Simulation summary

Formula  Symmetry  System  Theory  Result
La2MgSi2Te2  R-3m  -  r²SCAN  intrinsic resistivity at 300 K 44.6 micro-ohm cm
ordered Na<sub>0.2</sub>Li<sub>0.8</sub>  I4/mmm  -  GGA-PBEsol  ω<sub>ln</sub> 16.1 meV; electron–phonon coupling constant times mean square phonon energy 167 meV²
KAsH<sub>2</sub>  Cm  -  r²SCAN  heat of formation -0.30 eV atom⁻¹
BaGeF<sub>6</sub>  R-3m  -  HSE  theoretical energy gap 8.63 eV
A15 Mo3Sn  Pm-3n  -  GGA-PBEsol  ω<sub>ln</sub> 20.8 meV; London penetration depth λ<sub>L</sub> in the clean limit 45 nm; clean-limit coherence length 675 nm; electron–phonon coupling constant times mean square phonon energy 222 meV²
LaRhGe<sub>2</sub>  Cmcm  -  GGA-PBEsol  clean-limit coherence length 354 nm; electron–phonon coupling constant times mean square phonon energy 119 meV²; superconducting gap variation over the Fermi surface 34 %; London penetration depth λ<sub>L</sub> in the clean limit 54 nm; ω<sub>ln</sub> 11.9 meV
Ga2Se3  C2221  -  the Wannier-Mott model (on r2SCAN's masses and permittivity)  exciton Bohr radius (Wannier-Mott model) 32.7 Å; excitonic binding energy E<sub>B</sub> from the Mott–Wannier model 0.030 eV
Cs3InGa2S6  C2/c  window: 120 400  r2SCAN+rVV10  frequency of the most intense Raman mode in the 120–400 cm⁻¹ range 340 cm^-1; Raman efficiency of the most intense line between 120 and 400 cm⁻¹ 465.2 10⁻⁹ per cm and steradian; total Raman scattering efficiency in the 120–400 cm⁻¹ range (excluding LO modes) 837.4 10⁻⁹ per cm and steradian; peak area of the strongest Raman mode in the 120–400 cm⁻¹ region normalized to the area of the entire spectrum 46 %; frequency of the highest optical mode at q = 0 neglecting LO–TO splitting 379 cm^-1
TaO(AsO<sub>4</sub>)  P2<sub>1</sub>2<sub>1</sub>2<sub>1</sub>  -  r²SCAN  ε<sub>inf</sub> 3.60; frequency of the lowest Γ-point optical mode 42 cm^-1; maximum phonon frequency ω<sub>max</sub> at Γ (with NAC) 1066 cm^-1; average polar-mode frequency ⟨ω⟩ 205 cm^-1
MgAuSb  F-43m  -  r²SCAN  magnetic moment 0.00 μ_B/atom
BaC<sub>6</sub>  P6/mmm  -  PBEsol, Reuss's bound at 300 K  Reuss-averaged bulk modulus at 300 K (PBEsol) 99.9 GPa
Na<sub>5</sub>As<sub>2</sub>H  Amm2  -  r²SCAN  volumetric mass density 2.30 g/cm3; formation energy ΔE<sub>cp</sub> relative to the most competing phases 61 meV atom⁻¹; cohesive energy E<sub>c</sub> 2.12 eV atom⁻¹
KGaGe  P63/mmc  -  GGA-PBE  average volume per atom 29.2 Å³ per atom
Ni<sub>3</sub>Si<sub>7</sub>P<sub>10</sub>  C222  -  r²SCAN  maximum local moment m<sub>max</sub> 0.47 μB; saturation magnetization 0.00 T; Fermi-level spin polarization magnitude 0.0 %; FM stabilisation energy against the most favourable competing order -13 meV per magnetic atom
BeCN<sub>2</sub>  Pc  -  HSE  theoretical energy gap 3.03 eV
CaSiH  R-3m  -  r2SCAN with the coupling to phonons  electronic specific heat coefficient γ calculated with r2SCAN 1.21 mJ/(mol K²)